Computed values

VW2 [I4/mmm] (+4.5% shear strain between [001] and [110]) was studied in PBEsol (remark: without LO-TO splitting), where its highest zone-center phonon frequency equals 312 cm-1.